Computed values

We ran r2SCAN+rVV10 on YAgTe$_{2}$ (space group Amm2) and found that its volume is 28.0 Å³ per atom.
We ran r2SCAN+U on NaNpGeO$_{5}$ (space group C2/c) and found that its volume is 14.6 Å³ per atom.